First-principles data

DFT-PBE predicts that a sheet of Ga2TeSe (+1% uniaxial strain along a shortest lattice vector) has a calculated minimum direct band gap of 1.162 eV.
rSCAN gives K4SnS4 in P-43m a calculated minimum direct band gap of 2.257 eV.